Calculated properties

| compound | case | theory | result |
|---|---|---|---|
| 4H-SiC | F_C-Ti_Si pair, 4H polytype, charge 0, spin 1/2, on the hexagonal site of Si and the quasi-cubic site of C, about Cs symmetry, nucleus: C with 4 Si at 1.85 to 1.89 Å, 3.53 Å from the atom with the most spin, mean of 2 alike | PBEsol on HSE06 geometries | ¹³C isotropic hyperfine parameter a_iso 10.5 MHz; b(¹³C) (where A∥ = a + 2b) 2.01 MHz; atomic spin population (Voronoi partitioning) 0.019 electrons |
| diamond (C) | B_C-Si_C pair, charge 0, spin 1/2, about C3v symmetry, nucleus: C with 4 C at 1.53 to 1.54 Å, 4.8 Å from the atom with the most spin, mean of 3 alike | DFT-HSE06 | ¹³C isotropic hyperfine parameter a_iso 3.20 MHz; b(¹³C) (where A∥ = a + 2b) 0.94 MHz; atomic spin population (Voronoi partitioning) 0.006 electrons; l = 0 projected spin population in the atom's PAW sphere 0.001 electrons; p-orbital spin population in the atom's PAW sphere 0.004 electrons |